Simulation summary

Within r2SCAN, intrinsic part, bands filled at 300 K, Pd2NbAl in Fm-3m is found to have a spin Hall conductivity σSH from the r2SCAN meta-GGA of 163 ħ/e S/cm and a r2SCAN spin Hall conductivity with spin polarization parallel to the spin current of 0 ħ/e S/cm.

Ta3N in P6322 was studied in r2SCAN, intrinsic part, bands filled at 300 K, where its spin Hall conductivity σSH from the r2SCAN meta-GGA equals -749 ħ/e S/cm.

Within r2SCAN, intrinsic part, bands filled at 300 K, GaSiO3 in P-31m is found to have a spin Hall conductivity σSH from the r2SCAN meta-GGA of 0 ħ/e S/cm and a r2SCAN spin Hall conductivity with spin polarization parallel to the spin current of 0 ħ/e S/cm.

Within r2SCAN, intrinsic part, bands filled at 300 K, Hf2MoGe2 in P4/mbm is found to have a spin Hall conductivity σSH from the r2SCAN meta-GGA of -697 ħ/e S/cm and a r2SCAN spin Hall conductivity with spin polarization parallel to the spin current of 81 ħ/e S/cm.